Crystal	Case	Functional	Remark	Result
(100) face of TiN with no adsorbed species	one impact of a neutral 15 eV Ar atom, 0° incidence, targeted 0.1 Å from the highest atom, which is N, passing 0.10 Å from N level with the top and 0.10 Å from Ti 2.2 Å under the top, 0 K slab, z positive into the surface from the host's highest atom	r2SCAN molecular dynamics	one trajectory, not a mean	projectile depth at 67.3 fs -1.68 Å; projectile depth at 81.2 fs -2.31 Å; projectile depth at 93.8 fs -2.89 Å; projectile depth at 107.2 fs -3.52 Å; projectile depth at 120.3 fs -4.14 Å
Si(111):H (one H per top Si atom) after exchange of 5.2 H per nm² for F	one impact of a neutral 25 eV Ar atom, incident at 90° to the surface plane, undeflected path 1.28 Å from F and 1.25 Å from Si, respectively 1.6 Å above and 0.1 Å below the highest host atom, depth positive below that atom, target temperature 0 K	r2SCAN molecular dynamics	one trajectory, not a mean	projectile depth at 1.2 fs -4.52 Å; projectile depth at 7.1 fs -3.88 Å; projectile depth at 13 fs -3.23 Å; projectile depth at 19 fs -2.61 Å; projectile depth at 21.5 fs -2.37 Å; projectile depth at 25.5 fs -2.02 Å